Calculated properties

Crystal	Symmetry	Functional	Result
monoclinic VSbO5	#11	r2SCAN+rVV10	holes' distance to the next band at their edge 0.00 eV; electrons' least distance to the next band, among the states near their edge 0.01 eV; holes' least distance to the next band, among the states near their edge 0.00 eV; mean electron mass within the layers 3.63 mₑ
tetragonal RbCd2SbBr2	#115	r2SCAN+rVV10	holes' distance to the next band at their edge 1.23 eV; electrons' least distance to the next band, among the states near their edge 2.07 eV; holes' least distance to the next band, among the states near their edge 1.06 eV; distance from the electrons' edge to the other spin's 0.00 eV; distance from the holes' edge to the other spin's 0.00 eV
Zn2In2S5	R3m	r2SCAN+rVV10	holes' distance to the next band at their edge 0.00 eV; electrons' least distance to the next band, among the states near their edge 0.94 eV; holes' least distance to the next band, among the states near their edge 0.00 eV; mean mass of the heavier carrier 0.88 mₑ; contrast between the electrons' and the holes' directions 11.0
Ca4SnS5	I4/mmm	a calculation of effective masses (r2SCAN on HSE06's structure, without spin-orbit coupling)	holes' distance to the next band at their edge 2.90 eV; electrons' least distance to the next band, among the states near their edge 0.89 eV; holes' least distance to the next band, among the states near their edge 2.81 eV; mean mass of the heavier carrier in r2SCAN 0.16 mₑ
trigonal InGaS3	#164	r2SCAN+rVV10	holes' distance to the next band at their edge 0.00 eV; electrons' least distance to the next band, among the states near their edge 0.27 eV; holes' least distance to the next band, among the states near their edge 0.00 eV; distance from the electrons' edge to the other spin's 0.00 eV; distance from the holes' edge to the other spin's 0.00 eV; mean electron mass within the layers 0.20 mₑ
triclinic HgVO3	#2	r2SCAN+rVV10	holes' distance to the next band at their edge 1.11 eV; electrons' least distance to the next band, among the states near their edge 0.30 eV; holes' least distance to the next band, among the states near their edge 0.88 eV
LiSnI3	Imm2	r2SCAN+rVV10	holes' distance to the next band at their edge 1.29 eV; electrons' least distance to the next band, among the states near their edge 1.20 eV; holes' least distance to the next band, among the states near their edge 1.14 eV
trigonal GaSbCl	#164	r2SCAN+rVV10	holes' distance to the next band at their edge 0.00 eV; electrons' least distance to the next band, among the states near their edge 0.37 eV; holes' least distance to the next band, among the states near their edge 0.00 eV; mean electron mass within the layers 0.09 mₑ
Zr2TiBr6	Cm	DFT-r2SCAN	holes' distance to the next band at their edge 0.00 eV; electrons' least distance to the next band, among the states near their edge 0.08 eV; holes' least distance to the next band, among the states near their edge 0.00 eV; mean mass of the heavier carrier in r2SCAN 0.99 mₑ; contrast between the electrons' and the holes' directions in r2SCAN 13.6
trigonal NaGe2H2(OH)	#164	r2SCAN+rVV10	holes' distance to the next band at their edge 0.00 eV; electrons' least distance to the next band, among the states near their edge 0.19 eV; holes' least distance to the next band, among the states near their edge 0.00 eV; mean electron mass within the layers 0.07 mₑ
3R-silver aluminium oxide	-	DFT-r2SCAN	holes' distance to the next band at their edge 1.59 eV; electrons' least distance to the next band, among the states near their edge 4.85 eV; holes' least distance to the next band, among the states near their edge 1.35 eV; distance from the electrons' edge to the other spin's 0.00 eV; distance from the holes' edge to the other spin's 0.00 eV
tetragonal KSn2I5	#140	r2SCAN+rVV10	holes' distance to the next band at their edge 0.22 eV; electrons' least distance to the next band, among the states near their edge 0.62 eV; holes' least distance to the next band, among the states near their edge 0.00 eV
RuBi4I2	I4/m	r2SCAN+rVV10	holes' distance to the next band at their edge 0.64 eV; electrons' least distance to the next band, among the states near their edge 0.00 eV; holes' least distance to the next band, among the states near their edge 0.15 eV; mean mass of the heavier carrier 3.46 mₑ; contrast between the electrons' and the holes' directions 8.4
orthorhombic CrSeCl	#59	r2SCAN+rVV10	holes' distance to the next band at their edge 0.32 eV; electrons' least distance to the next band, among the states near their edge 0.00 eV; holes' least distance to the next band, among the states near their edge 0.25 eV
tetragonal KMnP	#129	r2SCAN+rVV10	holes' distance to the next band at their edge 0.00 eV; electrons' least distance to the next band, among the states near their edge 0.00 eV; holes' least distance to the next band, among the states near their edge 0.00 eV
tetragonal AgFeSe2	#115	r2SCAN+rVV10	holes' distance to the next band at their edge 0.65 eV; electrons' least distance to the next band, among the states near their edge 0.04 eV; holes' least distance to the next band, among the states near their edge 0.64 eV